Formula	Space group	Case	Method	ΔE vs. the undeformed cell [meV/atom]	σ (uniaxial, tension positive) [GPa]
anatase HfO2	I41/amd	+1% uniaxial strain along [001]	r²SCAN	0.599	1.531
Sc2AlN3	I4/mmm	+1.5% uniaxial deformation along [001]	vdW-DF-C09	2.519	4.846
GeSi5C2	Pmm2	+2.4% uniaxial deformation along [100]	HSE	6.147	5.499
Pb2CdSnSe4	R3m	+1.6% uniaxial deformation along [0001]	MACE-MPA-0 (machine-learned potential)	0.897	0.654